Relaxed structures from a DFT study of As on N's site next to F on N's site in GaN (P63mc)

They can include metastable forms, forms that only their symmetry keeps from distorting, and reference structures, such as a clean host or a free molecule. Many lattices were held, and may come from another functional. Learned potentials proposed many of the starting structures, and made any amorphous part.

A supercell with the defect (1 As, 1 F, 36 Ga and 34 N atoms, charge +2), relaxed in r2SCAN:
72
Lattice="-7.9599 2.7574 5.1846 7.9599 -2.7574 5.1846 4.7759 8.2721 5.1846" pbc="T T T"
N 0.008 1.814 1.964
Ga -1.59 0.913 2.61
Ga 1.611 1.132 2.688
N 6.413 -1.81 4.531
N 0.023 3.643 4.54
N -3.192 3.695 4.549
N 3.16 3.694 4.521
N 4.797 0.934 4.558
N -1.634 0.988 4.553
N 1.666 0.993 4.575
Ga 4.767 4.552 5.082
Ga 3.124 7.381 5.081
Ga 4.874 -0.887 5.214
Ga 0 1.827 5.198
Ga 6.393 1.835 5.19
Ga -3.206 1.89 5.188
Ga 3.252 1.903 5.207
Ga -1.559 4.533 5.188
Ga 1.582 4.591 5.193
N 4.769 4.507 7.016
N 3.097 7.397 7.016
F 6.454 7.396 7.014
N 0.015 1.845 7.135
N 3.203 1.837 7.142
N 6.374 1.831 7.136
N -3.179 1.861 7.137
N -4.761 4.583 7.136
N -1.581 4.579 7.135
N 1.599 4.599 7.145
N 7.924 4.603 7.143
N -0.018 7.355 7.133
N 4.801 -0.91 7.15
Ga 4.55 6.309 7.461
Ga 4.788 0.924 7.789
Ga 7.95 0.93 7.784
Ga -1.559 0.954 7.785
Ga 1.606 0.97 7.778
Ga 9.52 3.637 7.788
Ga -3.163 3.692 7.803
Ga 0.009 3.681 7.788
Ga 3.17 3.656 7.782
Ga 6.347 3.658 7.786
Ga -4.795 6.442 7.778
Ga -1.576 6.407 7.782
Ga 1.554 6.434 7.773
Ga 0.057 9.169 7.781
Ga 8.169 6.33 7.868
N 1.588 0.925 9.738
N 3.146 3.614 9.727
N 6.403 3.592 9.727
N 0.012 3.671 9.735
N 9.516 3.659 9.715
N -1.597 6.414 9.714
N 1.509 6.445 9.726
As 4.841 6.474 9.67
N -3.211 9.184 9.709
N 0.013 9.181 9.746
N 8.086 6.436 9.759
Ga -1.599 10.104 10.04
Ga 0.018 1.849 10.378
Ga 3.175 1.806 10.372
Ga 4.78 4.335 10.442
Ga 1.594 4.601 10.359
Ga 7.943 4.573 10.382
Ga -0.06 7.345 10.374
Ga 2.957 7.481 10.453
Ga 6.658 7.501 10.493
N 1.582 4.585 12.306
N 4.775 4.548 12.365
N 3.126 7.379 12.381
N 6.418 7.376 12.415
Ga 4.757 6.426 12.878

A supercell with the defect (1 As, 1 F, 36 Ga and 34 N atoms, charge +2), relaxed in HSE06:
72
Lattice="-7.9599 2.7574 5.1846 7.9599 -2.7574 5.1846 4.7759 8.2721 5.1846" pbc="T T T"
N 0.009 1.816 1.966
Ga -1.589 0.913 2.609
Ga 1.61 1.141 2.691
N 6.413 -1.81 4.532
N 0.022 3.644 4.541
N -3.193 3.693 4.55
N 3.162 3.694 4.522
N 4.797 0.934 4.558
N -1.634 0.987 4.553
N 1.666 0.994 4.574
Ga 4.768 4.552 5.082
Ga 3.124 7.381 5.08
Ga 4.875 -0.887 5.213
Ga -0.001 1.828 5.199
Ga 6.392 1.835 5.19
Ga -3.206 1.889 5.186
Ga 3.252 1.904 5.207
Ga -1.56 4.533 5.188
Ga 1.583 4.59 5.192
N 4.767 4.509 7.017
N 3.097 7.395 7.017
F 6.452 7.397 7.014
N 4.802 -0.911 7.15
N 0.016 1.845 7.136
N 3.203 1.837 7.142
N 6.373 1.833 7.137
N -3.179 1.859 7.138
N -4.763 4.583 7.137
N -1.582 4.578 7.137
N 1.599 4.599 7.146
N 7.926 4.604 7.145
N -0.018 7.354 7.134
Ga 4.54 6.303 7.462
Ga 4.789 0.924 7.788
Ga 7.949 0.933 7.783
Ga -1.557 0.954 7.786
Ga 1.607 0.97 7.775
Ga 9.522 3.636 7.788
Ga -3.164 3.691 7.801
Ga 0.008 3.681 7.788
Ga 3.169 3.653 7.782
Ga 6.347 3.66 7.786
Ga -4.793 6.443 7.779
Ga -1.577 6.406 7.782
Ga 1.551 6.433 7.773
Ga 0.058 9.169 7.778
Ga 8.176 6.326 7.871
N 1.588 0.923 9.736
N 3.147 3.612 9.729
N 6.402 3.592 9.728
N 0.012 3.671 9.736
N 9.517 3.66 9.716
N -1.597 6.415 9.715
N 1.509 6.445 9.728
As 4.84 6.473 9.673
N -3.209 9.184 9.709
N 0.012 9.181 9.744
N 8.086 6.437 9.758
Ga -1.599 10.105 10.03
Ga 0.019 1.849 10.377
Ga 3.173 1.805 10.371
Ga 4.78 4.33 10.444
Ga 1.594 4.6 10.359
Ga 7.943 4.572 10.383
Ga -0.06 7.345 10.373
Ga 2.954 7.483 10.455
Ga 6.661 7.503 10.491
N 1.583 4.585 12.308
N 4.775 4.547 12.365
N 3.127 7.379 12.382
N 6.419 7.377 12.413
Ga 4.758 6.425 12.873

A supercell with the defect (1 As, 1 F, 36 Ga and 34 N atoms, charge +2), relaxed in PBEsol:
72
Lattice="-7.9599 2.7574 5.1846 7.9599 -2.7574 5.1846 4.7759 8.2721 5.1846" pbc="T T T"
N 0.007 1.817 1.964
Ga -1.588 0.912 2.61
Ga 1.61 1.138 2.69
N 6.415 -1.809 4.531
N 0.023 3.642 4.541
N -3.192 3.696 4.549
N 3.16 3.695 4.521
N 4.797 0.935 4.558
N -1.634 0.988 4.552
N 1.666 0.996 4.576
Ga 4.767 4.552 5.081
Ga 3.122 7.381 5.079
Ga 4.876 -0.887 5.215
Ga -0.001 1.826 5.2
Ga 6.392 1.835 5.192
Ga -3.207 1.89 5.187
Ga 3.252 1.905 5.209
Ga -1.56 4.532 5.189
Ga 1.582 4.59 5.194
N 4.768 4.504 7.014
N 3.094 7.398 7.014
F 6.454 7.397 7.014
N 0.015 1.845 7.135
N 3.203 1.838 7.142
N 6.374 1.833 7.137
N -3.178 1.862 7.136
N -4.761 4.584 7.135
N -1.581 4.579 7.136
N 1.598 4.598 7.146
N 7.926 4.602 7.143
N -0.018 7.354 7.134
N 4.802 -0.91 7.151
Ga 4.544 6.305 7.459
Ga 4.789 0.924 7.79
Ga 7.95 0.933 7.785
Ga -1.558 0.955 7.787
Ga 1.607 0.97 7.777
Ga 9.521 3.637 7.789
Ga -3.163 3.692 7.803
Ga 0.008 3.681 7.789
Ga 3.169 3.656 7.783
Ga 6.347 3.661 7.787
Ga -4.795 6.443 7.779
Ga -1.576 6.406 7.783
Ga 1.554 6.433 7.774
Ga 0.059 9.169 7.78
Ga 8.174 6.327 7.869
N 1.588 0.925 9.736
N 3.145 3.613 9.727
N 6.403 3.591 9.727
N 0.012 3.671 9.735
N 9.515 3.658 9.716
N -1.597 6.414 9.714
N 1.508 6.444 9.726
As 4.842 6.474 9.673
N -3.213 9.183 9.704
N 0.013 9.18 9.745
N 8.089 6.434 9.76
Ga -1.601 10.103 10.034
Ga 0.019 1.849 10.379
Ga 3.173 1.805 10.373
Ga 4.78 4.329 10.443
Ga 1.594 4.601 10.359
Ga 7.942 4.572 10.384
Ga -0.061 7.345 10.374
Ga 2.952 7.483 10.454
Ga 6.666 7.504 10.491
N 1.582 4.585 12.306
N 4.775 4.545 12.364
N 3.125 7.38 12.381
N 6.419 7.376 12.413
Ga 4.758 6.425 12.87

A supercell with the defect (1 As, 1 F, 36 Ga and 34 N atoms, charge +2), relaxed in RPBE:
72
Lattice="-7.9599 2.7574 5.1846 7.9599 -2.7574 5.1846 4.7759 8.2721 5.1846" pbc="T T T"
N 0.007 1.812 1.965
Ga -1.588 0.91 2.613
Ga 1.61 1.13 2.692
N 6.416 -1.808 4.529
N 0.024 3.639 4.54
N -3.192 3.697 4.549
N 3.157 3.696 4.519
N 4.797 0.935 4.559
N -1.633 0.988 4.554
N 1.667 0.993 4.579
Ga 4.767 4.551 5.076
Ga 3.119 7.382 5.074
Ga 4.878 -0.886 5.217
Ga 0.001 1.823 5.199
Ga 6.394 1.835 5.192
Ga -3.208 1.891 5.189
Ga 3.254 1.907 5.21
Ga -1.558 4.53 5.189
Ga 1.58 4.59 5.195
N 4.77 4.503 7.012
N 3.093 7.401 7.012
F 6.455 7.397 7.017
N 0.015 1.846 7.135
N 3.204 1.838 7.143
N 6.374 1.833 7.138
N -3.181 1.863 7.137
N -4.76 4.581 7.136
N -1.581 4.578 7.135
N 1.6 4.599 7.146
N 7.922 4.604 7.143
N -0.018 7.354 7.134
N 4.803 -0.91 7.153
Ga 4.551 6.31 7.447
Ga 4.789 0.925 7.79
Ga 7.949 0.929 7.784
Ga -1.56 0.957 7.784
Ga 1.607 0.974 7.78
Ga 9.516 3.635 7.787
Ga -3.163 3.692 7.805
Ga 0.009 3.681 7.789
Ga 3.172 3.659 7.783
Ga 6.346 3.661 7.789
Ga -4.797 6.441 7.776
Ga -1.575 6.406 7.781
Ga 1.556 6.433 7.774
Ga 0.062 9.167 7.784
Ga 8.169 6.329 7.871
N 1.588 0.926 9.74
N 3.145 3.615 9.727
N 6.403 3.591 9.727
N 0.012 3.671 9.736
N 9.511 3.657 9.715
N -1.596 6.413 9.712
N 1.509 6.444 9.725
As 4.849 6.479 9.665
N -3.217 9.182 9.707
N 0.015 9.179 9.749
N 8.089 6.435 9.762
Ga -1.602 10.102 10.025
Ga 0.019 1.849 10.381
Ga 3.175 1.805 10.374
Ga 4.779 4.335 10.441
Ga 1.595 4.602 10.358
Ga 7.939 4.574 10.384
Ga -0.062 7.344 10.375
Ga 2.956 7.479 10.454
Ga 6.669 7.504 10.501
N 1.581 4.584 12.304
N 4.774 4.547 12.365
N 3.123 7.379 12.383
N 6.418 7.376 12.423
Ga 4.755 6.425 12.867
